{"formula": "tetragonal Ba2ZrSnO6 (barium zirconium tin oxide)", "sg": "#123", "case": "under uniaxial strain of +3% in the [001] direction", "xc": "r2SCAN", "CBM effective mass [m_e]": 0.32}
{"formula": "In2AlGaO6", "sg": "R3", "case": "-3% biaxial strain in the (0001) plane", "xc": "PBE", "CBM effective mass [m_e]": 0.24}
{"formula": "monoclinic ordered W0.75Mo0.25SeTe0.75S0.25", "sg": "#6", "case": "+1.12% shear, axes [100] and [010]", "xc": "LDA", "remark": "doubtful", "CBM effective mass [m_e]": 0.44}
{"formula": "tetragonal YScAl2O6 (yttrium scandium aluminum oxide)", "sg": "#121", "xc": "PBE", "CBM effective mass [m_e]": 1.11}
{"formula": "monoclinic ordered Mg0.375Cd0.125Zn0.5O", "sg": "#6", "case": "under uniaxial strain of +2% in the [001] direction", "xc": "PBEsol", "CBM effective mass [m_e]": 0.19}
{"formula": "monoclinic titanium orthosilicate", "sg": "#3", "case": "ε_biax = -1.5% in the (100) plane", "xc": "PBEsol", "remark": "doubtful", "CBM effective mass [m_e]": 6.29}
{"formula": "Pb4S2SeTe", "sg": "Pm", "xc": "r2SCAN+rVV10", "CBM effective mass [m_e]": 0.46}
{"formula": "monoclinic K2Sb4S7", "sg": "#15", "xc": "PBEsol", "CBM effective mass [m_e]": 0.63}
{"formula": "monoclinic LaY2LuO6 (lanthanum yttrium lutetium oxide)", "sg": "#6", "case": "+2.25% shear, axes [001] and [010]", "xc": "PBEsol", "CBM effective mass [m_e]": 1.13}
{"formula": "orthorhombic barium nitridoborate", "sg": "#19", "case": "(001) biaxial strain, ε_∥ = +2.4%, ε_⊥ = 0", "xc": "PBEsol", "remark": "doubtful: the result may have an error that comes from the set-up or the analysis", "CBM effective mass [m_e]": 0.68}
{"formula": "tetragonal Li3Cl2F", "sg": "#139", "xc": "PBE+D3(BJ)", "CBM effective mass [m_e]": 0.56}
{"formula": "Sc4GaN5", "sg": "R-3m", "case": "on the lattice of Sc4InN5", "xc": "SCAN", "CBM effective mass [m_e]": 0.37}
{"formula": "trigonal ordered Ga0.5Al0.5Sb", "sg": "#156", "xc": "r2SCAN", "CBM effective mass [m_e]": 0.08}
{"formula": "orthorhombic ordered In0.4Ga0.4Al0.2N", "sg": "#44", "case": "ε_biax = +1% in the (001) plane", "xc": "PBEsol", "CBM effective mass [m_e]": 0.12}
{"formula": "orthorhombic zinc germanium dinitride", "sg": "#33", "case": "with the lattice vectors of ZnSiN2", "xc": "rev-vdW-DF2", "CBM effective mass [m_e]": 0.22}
{"formula": "monoclinic ordered Ge0.5Sn1.5SiN4", "sg": "#5", "xc": "PBE", "CBM effective mass [m_e]": 0.22}
{"formula": "fluorite-type barium dichloride", "xc": "PBE", "CBM effective mass [m_e]": 0.40}
{"formula": "monoclinic Pb3Nb2O8 (lead niobium oxide)", "sg": "#5", "xc": "PBEsol", "remark": "doubtful", "CBM effective mass [m_e]": 1.17}
{"formula": "rhombohedral Sb3AsSe3", "sg": "#160", "case": "under uniaxial strain of +2.4% in the [1-100] direction", "xc": "LDA", "remark": "doubtful", "CBM effective mass [m_e]": 0.95}
{"formula": "cubic hafnium(IV) silicate", "sg": "#216", "xc": "SCAN", "CBM effective mass [m_e]": 0.64}
{"formula": "cubic Mg4PbSiO8", "sg": "#216", "case": "ε_biax = +1% in the (111) plane", "xc": "PBEsol", "CBM effective mass [m_e]": 0.24}
{"formula": "Ag2TaSbO6", "sg": "R-3", "xc": "LAK", "remark": "doubtful", "CBM effective mass [m_e]": 0.47}
{"formula": "tetragonal ordered In0.2Ga0.8P", "sg": "#119", "case": "with the lattice vectors of InGa4As5", "xc": "revPBE+D3(BJ)", "CBM effective mass [m_e]": 0.05}
{"formula": "orthorhombic Sb3N5", "sg": "#63", "xc": "mBJ", "CBM effective mass [m_e]": 0.13}